Calculated properties

## TiI4 + PH3 → Ti(PH2)I3 + HI (gas-phase protonolysis)
CCSD(T)//ωB97X-D3(BJ) results
remark: the same calculation in ωB97M-V missed its lab check on transition metals' reaction enthalpies
reaction enthalpy at 298 K: 119.6 kJ/mol

## orthorhombic yttrium trifluoride, C interstitial defect (C_i)
DD-RSH-CAM results
remark: a lower state may be missing; the host's gap may be too wide; the guest may have taken a host atom's site; this method missed its lab check
transition level above valence band (-3/-4): 10.31 eV
transition level below conduction band (-3/-4): 3.20 eV

## polar orthorhombic hafnia (Pca21, orthorhombic), In-on-Hf substitution (InHf), charge +1, spin 1, about C1 symmetry, nucleus: O with 3 Hf at 2.11 to 2.25 Å and 1 O at 2.34 Å, 4.43 Å from the atom with the most spin
PBEsol on HSE06 geometries results
remark: a lower, rearranged state exists; the electron may be partly the host's own
isotropic ¹⁷O hyperfine coupling a: -14.3 MHz
axial ¹⁷O hyperfine coupling b (A∥ = a + 2b): -27.4 MHz
quadrupole coupling eQVzz/h of ¹⁷O: -4.49 MHz
net spin on the atom (in its Voronoi cell): 0.365 electrons

## amorphous SiO2 slab bearing 4.1 OH per square nanometer of surface, band of the symmetric C-H stretch of CH2 bonded to C and Si (one mode per cell) at the reacting site before the step O-H* + O-Si(nPr)Cl2* → (O)2Si(nPr)Cl* + HCl (earlier: Si(nPr)Cl3 binds at O-H and loses Cl as HCl), 1.5 nm² supercell
rev-vdW-DF2 results
remark: one small patch, and a learned potential made the glass
mean length of the stretching bonds: 1.108 Å